DFT results

PBEsol gives the (110) surface of CuGaGe (F-43m) (10.2 Å film) a surface energy per unit area of 0.95 J m⁻². r2SCAN+SOC gives the Mo2AsS2(110) surface (P2_1/m, monoclinic) (slab thickness = 11.2 Å) (remark: doubtful: it includes the strain energy of another functional's geometry) a surface energy per unit area of 1.68 J m⁻². BLYP predicts that the (001) surface of Ni3In4 (C2/m) (14.7 Å film) (remark: doubtful: it includes the strain energy of another functional's geometry) has a surface energy per unit area of 0.55 J m⁻². PBEsol gives the (100) surface of InGaPSb (Pmm2) (14.7 Å film) a surface energy per unit area of 0.40 J m⁻². SevenNet-0 (machine-learned potential) predicts that the (10-10) surface of beta-Nb2C (P-31m) (15.6 Å film) has a surface energy per unit area of 2.39 J m⁻². PBEsol predicts that the FePt3(10-11) surface (P6_3/mmc, hexagonal) (slab thickness = 9.7 Å) has a surface energy per unit area of 2.13 J m⁻². EAM (force field) predicts that the Ag2Cu4Al(11-20) surface (R3m, rhombohedral) (slab thickness = 4.1 Å) has a surface energy per unit area of 1.42 J m⁻². r2SCAN predicts that the (11-20) surface of Ti4C2AsP (P-6m2) (7.8 Å film) has a surface energy per unit area of 2.18 J m⁻². PBEsol predicts that the (010) surface of MgCdZn3Te5 (Cm) (6.6 Å film) has a surface energy per unit area of 0.33 J m⁻². r2SCAN predicts that the TiNb(110) surface (Pm-3m, cubic) (slab thickness = 18.2 Å) has a surface energy per unit area of 1.95 J m⁻². optB88-vdW gives the SrPdF6(11-20) surface (R-3m, rhombohedral) (slab thickness = 10.9 Å) (remark: doubtful: it includes the strain energy of another functional's geometry) a surface energy per unit area of 0.39 J m⁻². PBEsol predicts that the CaInF6(001) surface (Fm-3m, cubic) (slab thickness = 4.3 Å) has a surface energy per unit area of 0.31 J m⁻². SevenNet-l3i5 (machine-learned potential) predicts that the Mn2VS4(110) surface (C2/m, monoclinic) (slab thickness = 9.2 Å) has a surface energy per unit area of 0.35 J m⁻². BEEF-vdW predicts that the Sr3Mg2Al4(110) surface (C2/m, monoclinic) (slab thickness = 8.8 Å) (remark: doubtful: it includes the strain energy of another functional's geometry) has a surface energy per unit area of 0.56 J m⁻². r2SCAN+D4 gives the (010) surface of Cs2BaI4 (C2/m) (7.6 Å film) (remark: doubtful: it includes the strain energy of another functional's geometry) a surface energy per unit area of 0.26 J m⁻². r2SCAN gives the Ba2AuP(110) surface (Fm-3m, cubic) (slab thickness = 13.8 Å) a surface energy per unit area of 0.55 J m⁻². vdW-DF-C09 gives the MgRhPdZn(110) surface (F-43m, cubic) (slab thickness = 4.3 Å) (remark: doubtful: it includes the strain energy of another functional's geometry) a surface energy per unit area of 1.87 J m⁻². r2SCAN predicts that the Pd2In3(100) surface (P4/mbm, tetragonal) (slab thickness = 7.3 Å) has a surface energy per unit area of 0.94 J m⁻². HISS gives the Ti8Ir2Ga(001) surface (C2/m, monoclinic) (slab thickness = 11.9 Å) (remark: doubtful: it includes the strain energy of another functional's geometry) a surface energy per unit area of 2.88 J m⁻². HSE06 predicts that the SnO2(001) surface (Pnma, orthorhombic) (slab thickness = 11.3 Å) has a surface energy per unit area of 0.79 J m⁻². EAM (force field) gives the Co4NiCu2(11-20) surface (R3m, rhombohedral) (slab thickness = 4.9 Å) a surface energy per unit area of 2.08 J m⁻². PBEsol predicts that the Mg3Zn2Sn(110) surface (P4/mmm, tetragonal) (slab thickness = 7.0 Å) has a surface energy per unit area of 0.70 J m⁻². r2SCAN+rVV10 gives the MgScNi(10-10) surface (P-62m, hexagonal) (slab thickness = 12.1 Å) a surface energy per unit area of 1.43 J m⁻². HSE03+SOC predicts that the (10-10) surface of KRhTe2 (P-3m1) (14.1 Å film) (remark: doubtful: it includes the strain energy of another functional's geometry) has a surface energy per unit area of 0.38 J m⁻².